Computed values

La2NiO4 [Fmmm, orthorhombic], +3% shear strain between [110] and [001] by PET-OMat-S (machine-learned potential) -> elastic strain energy 2.465 meV atom⁻¹, shear stress component 1.893 GPa
TaSiC2 [P3m1, trigonal], +1% biaxial strain in the (0001) plane by PBE -> elastic strain energy 2.633 meV atom⁻¹, average in-plane normal stress (+ tensile, − compressive) 3.884 GPa
TaTi3Si2Ge2 [Pmmm, orthorhombic], +4.5% uniaxial strain along [010] by MACE-MPA-0 (machine-learned potential) -> elastic strain energy 14.21 meV atom⁻¹, σ (uniaxial, tension positive) 6.738 GPa
ordered InP0.125As0.875 [R3, rhombohedral], +1.5% uniaxial strain along [1-100], other dimensions held by PBE -> elastic strain energy 1.469 meV atom⁻¹, σ (uniaxial, tension positive) 1.196 GPa
ordered CuIn0.75Al0.25O2 [P2/m, monoclinic], -1% uniaxial strain along [001] by PET-OMAD-S (machine-learned potential) -> elastic strain energy 0.898 meV atom⁻¹, σ (uniaxial, tension positive) -2.279 GPa
As2Se3 [C2/m], +2% uniaxial strain along [001], other dimensions held by CHGNet 0.3.0+D3(BJ) (machine-learned potential) (remark: doubtful: it relaxed to a cell whose proportions differ from the given one's by over 8%) -> elastic strain energy 9.811 meV atom⁻¹, σ (uniaxial, tension positive) -0.281 GPa
ordered InTe0.5S0.5 [Fmmm, orthorhombic], +1.6% uniaxial strain along [001], other dimensions held by PET-MAD-S 1.6 (machine-learned potential) -> elastic strain energy 0.774 meV atom⁻¹, σ (uniaxial, tension positive) 0.506 GPa
hcp Ag [P63/mmc], -1.2% biaxial strain in the (0001) plane by PBE (remark: doubtful) -> elastic strain energy 2.979 meV atom⁻¹
HfNb7C2N6 [Pmm2, orthorhombic], -1.2% biaxial strain in the (100) plane by PET-OMat-S (machine-learned potential) -> elastic strain energy 6.946 meV atom⁻¹, average in-plane normal stress (+ tensile, − compressive) -8.476 GPa
ordered W0.75Mo0.25O3 [I4mm, tetragonal], -0.8% uniaxial strain along [110] by PBEsol -> elastic strain energy 0.649 meV atom⁻¹, σ (uniaxial, tension positive) -1.727 GPa
ordered Ba0.5Ca0.5TiO3 [P4/mmm, tetragonal], +0.75% uniaxial strain along [100] by rigid-ion Morse (force field) -> elastic strain energy 0.319 meV atom⁻¹, σ (uniaxial, tension positive) 1.118 GPa
ordered Ge0.5Si0.5O2 [C2, monoclinic], +1.5% biaxial strain in the (001) plane, other dimensions held by PET-MAD-S 1.6 (machine-learned potential) -> elastic strain energy 1.573 meV atom⁻¹, average in-plane normal stress (+ tensile, − compressive) 1.082 GPa